DFT results

DFT-r2SCAN predicts that BiSc$_2$As [P6$_3$/mmc] has a Sc 3d projected DOS at the Fermi level (states/eV per Sc atom) of 0.33, a Bi 6s projected DOS at the Fermi level (states/eV per Bi atom) of 0.001, a Bi 6p projected DOS at the Fermi level (states/eV per Bi atom) of 0.16, an As 4s projected DOS at the Fermi level (states/eV per As atom) of 0.001 and an As 4p projected DOS at the Fermi level (states/eV per As atom) of 0.050.
DFT-r2SCAN gives Fe2Pd6Ge [Fmmm] a Fe 3d projected DOS at the Fermi level (states/eV per Fe atom) of 0.65, a Pd 4d projected DOS at the Fermi level (states/eV per Pd atom) of 0.25, a Ge 4s projected DOS at the Fermi level (states/eV per Ge atom) of 0.061 and a Ge 4p projected DOS at the Fermi level (states/eV per Ge atom) of 0.41.
DFT-r2SCAN predicts that ZnZr$_2$ScN [P4/mmm] has a Sc 3d projected DOS at the Fermi level (states/eV per Sc atom) of 0.49, a Zr 4d projected DOS at the Fermi level (states/eV per Zr atom) of 0.77, a Zn 3d projected DOS at the Fermi level (states/eV per Zn atom) of 0.017 and a N 2p projected DOS at the Fermi level (states/eV per N atom) of 0.041.
r2SCAN+rVV10 predicts that Pu$_2$NiCsSe$_4$ [Cmcm] has a Ni 3d projected DOS at the Fermi level (states/eV per Ni atom) of 1.31, a Pu 6d projected DOS at the Fermi level (states/eV per Pu atom) of 0.081, a Pu 5f projected DOS at the Fermi level (states/eV per Pu atom) of 0.44 and a Se 4p projected DOS at the Fermi level (states/eV per Se atom) of 0.055.
DFT-r2SCAN gives Mo$_6$ScS$_8$ [P1] a Sc 3d projected DOS at the Fermi level (states/eV per Sc atom) of 0.22, a Mo 4d projected DOS at the Fermi level (states/eV per Mo atom) of 0.85 and a S 3p projected DOS at the Fermi level (states/eV per S atom) of 0.24.
r2SCAN+rVV10 gives MgY$_2$Te$_3$ [R-3c] an Y 4d projected DOS at the Fermi level (states/eV per Y atom) of 0.82, a Te 5s projected DOS at the Fermi level (states/eV per Te atom) of 0.007 and a Te 5p projected DOS at the Fermi level (states/eV per Te atom) of 0.061.
DFT-r2SCAN gives La2Zn2Si3 [Cmcm] a La 5d projected DOS at the Fermi level (states/eV per La atom) of 0.53, a La 4f projected DOS at the Fermi level (states/eV per La atom) of 0.095, a Zn 3d projected DOS at the Fermi level (states/eV per Zn atom) of 0.012 and a Si 3p projected DOS at the Fermi level (states/eV per Si atom) of 0.21.
DFT-r2SCAN gives Sc4Sb2TeSe [P2/m] a Sc 3d projected DOS at the Fermi level (states/eV per Sc atom) of 0.86, a Sb 5s projected DOS at the Fermi level (states/eV per Sb atom) of 0.004, a Sb 5p projected DOS at the Fermi level (states/eV per Sb atom) of 0.081, a Te 5s projected DOS at the Fermi level (states/eV per Te atom) of 0.005, a Te 5p projected DOS at the Fermi level (states/eV per Te atom) of 0.070 and a Se 4p projected DOS at the Fermi level (states/eV per Se atom) of 0.055.
DFT-r2SCAN gives ZnIrRhNb [F-43m] a Nb 4d projected DOS at the Fermi level (states/eV per Nb atom) of 0.77, a Rh 4d projected DOS at the Fermi level (states/eV per Rh atom) of 0.87, an Ir 5d projected DOS at the Fermi level (states/eV per Ir atom) of 0.58 and a Zn 3d projected DOS at the Fermi level (states/eV per Zn atom) of 0.007.
DFT-r2SCAN predicts that FeReP [Pnma] has a Re 5d projected DOS at the Fermi level (states/eV per Re atom) of 0.30, a Fe 3d projected DOS at the Fermi level (states/eV per Fe atom) of 0.44 and a P 3p projected DOS at the Fermi level (states/eV per P atom) of 0.019.
DFT-r2SCAN predicts that Pt$_9$Pd$_2$Ni [P4/mmm] has a Ni 3d projected DOS at the Fermi level (states/eV per Ni atom) of 1.52, a Pd 4d projected DOS at the Fermi level (states/eV per Pd atom) of 1.27 and a Pt 5d projected DOS at the Fermi level (states/eV per Pt atom) of 1.27.
DFT-r2SCAN predicts that Sn$_5$Ru$_3$Y$_2$ [Ibam] has an Y 4d projected DOS at the Fermi level (states/eV per Y atom) of 0.23, a Ru 4d projected DOS at the Fermi level (states/eV per Ru atom) of 0.33, a Sn 5s projected DOS at the Fermi level (states/eV per Sn atom) of 0.013 and a Sn 5p projected DOS at the Fermi level (states/eV per Sn atom) of 0.12.
DFT-r2SCAN predicts that PdNi$_2$Mg$_2$Sc$_5$ [P4/mbm] has a Sc 3d projected DOS at the Fermi level (states/eV per Sc atom) of 0.81, a Ni 3d projected DOS at the Fermi level (states/eV per Ni atom) of 0.20 and a Pd 4d projected DOS at the Fermi level (states/eV per Pd atom) of 0.095.
DFT-r2SCAN gives Ni$_8$SbP$_2$ [C2/m] a Ni 3d projected DOS at the Fermi level (states/eV per Ni atom) of 0.46, a Sb 5s projected DOS at the Fermi level (states/eV per Sb atom) of 0.044, a Sb 5p projected DOS at the Fermi level (states/eV per Sb atom) of 0.33 and a P 3p projected DOS at the Fermi level (states/eV per P atom) of 0.23.
DFT-r2SCAN predicts that Pt$_2$MoTi$_5$ [I4/mmm] has a Ti 3d projected DOS at the Fermi level (states/eV per Ti atom) of 0.64, a Mo 4d projected DOS at the Fermi level (states/eV per Mo atom) of 0.32 and a Pt 5d projected DOS at the Fermi level (states/eV per Pt atom) of 0.20.
DFT-r2SCAN predicts that PdLa$_6$Ge$_2$ [P-62m] has a La 5d projected DOS at the Fermi level (states/eV per La atom) of 1.06, a La 4f projected DOS at the Fermi level (states/eV per La atom) of 0.12, a Pd 4d projected DOS at the Fermi level (states/eV per Pd atom) of 0.16, a Ge 4s projected DOS at the Fermi level (states/eV per Ge atom) of 0.022 and a Ge 4p projected DOS at the Fermi level (states/eV per Ge atom) of 0.26.